Calculated properties

[RPBE ΔSCF on r2SCAN+rVV10 geometries] bare CoSi2(111), ending in a Si-Co-Si trilayer, C atom (in C3H5O; bonded to 2 H and 2 C) of reacted EtCOOH (split into C3H5O (on Co and Si) and OH (on Si)), coverage 0.91 per nm² (remark: not checked against measurements; other products may be lower): core-level C 1s binding-energy shift (relative to C bonded to 2 H and 2 C in gaseous EtCOOH, after adding the adsorbate-free surface's work function) = -1.88 eV
[r²SCAN] a-In–Ga–Zn–O with cation ratio In:Ga:Zn = 3:1:2, O atom (bonded to 2 In and 1 Ga; 2.63 Å from the defect) at an O vacancy holding one H (charge +1; as H on metal; the missing O was bonded to 3 In and 1 Zn; nearest metals Zn at 1.8 Å, In at 2.1 Å, In at 2.5 Å, In at 2.6 Å and Zn at 3.6 Å) (remark: not checked against measurements; a learned potential made the glass; without the cell's charged background, about 0.2 eV higher per unit of positive charge; with the core hole its sign may differ): O 1s XPS binding energy shift (initial-state approximation) referenced to the mean of all O sites in the defect-free film = 0.12 eV, initial-state ΔBE(O 1s) vs. the same atom without the defect = 0.33 eV
[r²SCAN] m-hafnium(IV) oxide, H–F complex (Hᵢ–F_O), charge -2, at a 4-fold site of O, C1 symmetry, atom: the defect's H, with 3 Hf, 4 O and 1 F as neighbours: largest wavenumber from the one-atom partial Hessian (rest of the lattice frozen) = 1716 1/cm, Einstein wavenumber along the intermediate principal axis (all other atoms fixed) = 1395 1/cm, ν̃_E (softest axis, all other atoms fixed) = 960 1/cm
[harmonic transition-state theory on RPBE//rev-vdW-DF2] the reaction acac* → CH3C(O)CHC(CH2)O* + H* on Si-terminated IrSi(011) (axes b < a < c), acac: acetylacetonate: log10 k_fwd (s⁻¹) at 200 °C = 12.9, log10 k_fwd (s⁻¹) at 300 °C = 13.1, log10 k_fwd (s⁻¹) at 400 °C = 13.1, log10 of the reverse rate constant in s⁻¹ at 300 °C, per site at unit coverages = 11.3
[binary-encounter-Bethe (BEB) theory on Hartree-Fock orbitals with an ωB97M-V threshold] gaseous MoCl(NCMe)2, name: bis(acetonitrile)chloromolybdenum (remark: not checked against measurements; Hartree-Fock's electronic state may differ from DFT's): 8 eV total electron ionisation (EI) cross-section = 0.449 Å², 10 eV total electron ionisation (EI) cross-section = 1.28 Å², 12 eV total electron ionisation (EI) cross-section = 2.68 Å², 15 eV total electron ionisation (EI) cross-section = 5.22 Å², 20 eV total electron ionisation (EI) cross-section = 9.60 Å², 30 eV total electron ionisation (EI) cross-section = 15.9 Å²
[HSE06] a Si dangling bond (backed by three O) near the interface of SiO2 on Si(001) (model 4), 3.3 Å into the amorphous SiO2 from interface 1 (remark: one site in one model; one charge is only metastable; this method missed its lab check): defect level for the vertical transition from charge -1 to 0, measured from the silicon valence band edge = 1.04 eV, reorganisation energy released in charge state 0 after vertical charge transition from -1 = 1.06 eV, ΔQ (0/-1) = 2.0 amu^½ Å
[HSE06 on r2SCAN geometries] a-In–Ga–Zn–O with cation ratio In:Ga:Zn = 1:4:1, In atom (neighbours O at 2.09, 2.09, 2.12, 2.21 and 2.30 Å; nearest metal Ga at 3.11 Å; 4.92 Å from the defect) at an O vacancy (charge +1; the missing O was bonded to 3 Ga and 1 Zn; nearest metals Ga at 1.7 Å, Ga at 2.0 Å, Ga at 2.4 Å, Zn at 2.6 Å and Ga at 3.6 Å) (remark: a learned potential made the glass; this form is never the stable one in HSE06): s-orbital spin population in the atom's PAW sphere = 0.004 electrons, p contribution to the atom's net spin in its projector augmented-wave (PAW) sphere = 0.002 electrons, d-orbital spin population in the atom's PAW sphere = 0.000 electrons
[ωB97M-V//ωB97X-D3(BJ)] reaction BCl(AsH₃)(g) + e⁻ → BCl(g) + AsH₃⁺(g) + 2e⁻ (remark: not checked against measurements; the neutral has a lower form): E_th (thermochemical, 0 K) = 9.74 eV
[PBEsol ΔSCF on r2SCAN+rVV10 geometries] amorphous SiO₂ with a surface Si-CH₃ density of 4.1 nm⁻², C atom (in a molecule with no bond to the surface; bonded to 3 H and C; one of 3 alike) of intact adsorbed GaEt3, at a coverage of 0.69/nm² (remark: its lab check passed, but had no case like this; one small patch, and a learned potential made the glass): C 1s core-electron binding energy (CEBE) from the adsorbate-free substrate's vacuum level on a scale anchored to one measured line = 289.13 eV
[ωB97M-V//ωB97X-D3(BJ)] gaseous Fe(PF3)3, name: tris(trifluorophosphine)iron: Fe(3d) character of the hole left by vertical ionisation = 80 %, P(3p) character of the hole left by vertical ionisation = 11 %, F(2p) character of the hole left by vertical ionisation = 5 %, proportion of the orbital vacated on vertical ionisation lying outside the occupied shells of the free atoms = 4 %, r_rms of the orbital vacated on vertical ionisation = 1.2 Å
[RPBE//rev-vdW-DF2] surface reaction CHCCH_ads → CHC_ads + CH_ads over Rh(111): activation energy (E_a) relative to the adsorbed reactant state = 1.31 eV
[r2SCAN+rVV10] Pca2₁ ZrO₂ with 3.12% Sr on cation sites, compensated by vacancies on 1.56% of O sites, (111) film, in-plane biaxial strain -1%, a single quasi-random Zr₃₁SrO₆₃ configuration: density (ρ) = 6.030 g cm⁻³, effective infrared-active mode frequency = 308 1/cm
[rev-vdW-DF2] the reaction MoF5(g) + 5/4 SiH4(g) → Mo(s) + 5/4 SiF4(g) + 5/2 H2(g) (remark: this method missed its lab check, putting depositions too far uphill): ΔE_el for the reaction = -5.82 eV, Gibbs free energy of reaction at 200 °C and 1 bar partial pressure of each gas = -6.34 eV, Gibbs free energy of reaction at 300 °C and 1 bar partial pressure of each gas = -6.44 eV, Gibbs free energy of reaction at 400 °C and 1 bar partial pressure of each gas = -6.54 eV
[RPBE] a 4-atom In cluster on Co(0001), lowest heaped or upright form: shortest In-In internuclear distance in the cluster = 3.19 Å, shortest distance to a surface Co atom = 2.58 Å, Σq_Bader over the cluster atoms = 0.77 e, Hirshfeld-partitioned net spin moment on the supported cluster = 0.4 μ_B, adhesion energy relative to the free cluster frozen in its supported geometry (positive = bound) = 5.43 eV
[harmonic transition-state theory on r2SCAN+rVV10//rev-vdW-DF2] AlH(CH₃)I* → Al(CH₃)I* + H* step on the Al-terminated γ-TiAl(110) slab (remark: the same calculation in rev-vdW-DF2 missed its lab check on barriers; the saddle has no imaginary mode on a rigid slab; the saddle is mainly another motion than the bond's breaking; the slab's lower magnetic state isn't used): log10 k_fwd (s⁻¹) at 200 °C = 12.1, log10 k_fwd (s⁻¹) at 300 °C = 12.2, log10 k_fwd (s⁻¹) at 400 °C = 12.3, log10 of the reverse rate constant in s⁻¹ at 300 °C, per site at unit coverages = 7.3, log10 of the reactive uptake coefficient per gas-surface collision at T = 300 °C = 0.0
[HSE06] red copper oxide [Pn3̄m], H–H complex (Hᵢ–Hᵢ), lowest-energy configuration for each charge state (remark: not checked against measurements): defect relaxation volume for q = 0 = 15.9 Å³, lower bound over defect orientations of the formation energy change per unit tensile biaxial strain in the (001) plane, defect charge 0 = -63 meV/%, maximum dE_f/dε over defect orientations for biaxial tensile strain in the (001) plane, charge state 0 = 21 meV/%, strain derivative of the defect formation energy for uniaxial stress along [110] (tensile strain positive), charge state 0, minimum over defect orientations = -52 meV/%, rate of change of the formation energy with uniaxial-stress tensile strain along [110], q = 0, highest value over orientations = 24 meV/%